| compound | symmetry | functional | average electron effective mass [m0] |
|---|---|---|---|
| USbSe4 | C2/m | r²SCAN+rVV10 | 5.60 |
| BiGaTe2 | R-3m | r²SCAN+rVV10 | 0.18 |
| KTl2In3F12 | R-3m | r2SCAN | 0.71 |
| K3CaNi2F9 | P-3m1 | r²SCAN+U | 22.00 |